Computed values

bare ruthenium (0001) substrate, band of the skeletal bend at CH bonded to two C and Ru (mixed with the skeletal bend at CH bonded to two C and two Ru; antisymmetric Ru-C stretch of CH bonded to two C and Ru; the 4th highest in wavenumber of 4 such; one mode per cell) at the reacting site after the step RuCp2 → C10H9Ru* + H* (RuCp2 dissociates at a C-H bond of a ring), 1.0 nm² cell / PBEsol (remark: not checked against measurements; the product may have lower forms) / integrated IR absorption intensity per cell, polarised along the surface normal: 0.0 km/mol